Compound, Case, Theory, Remark, (0/+) charge transition level below the CBM [eV], (-/0) charge transition level below the CBM [eV], (0/+) charge transition level above the VBM [eV], (-/0) charge transition level above the VBM [eV]
N on O's site in amorphous InGaZnO4 of low density (5.24 g/cm³), "at an O site originally bonded to Ga at 1.83 Å, Zn at 1.98 Å, In at 2.05 Å", HSE06, "a learned potential made the glass; not checked against measurements, and a related check on crystals missed; a single hole may be bound too weakly; one site in one model", 1.92, 0.93, 0.55, 1.55